DFT results

When monoclinic ErH2O2Cl (space group P21/m) is calculated with HLE17, the maximum local spin moment is 2.714 μ_B.

When an atomically thin sheet of monoclinic Sn2NbS4Se2 (space group C2/m) (1 ML) is calculated with HSE06+D3(BJ) (remark: doubtful), the WF is 5.63 eV.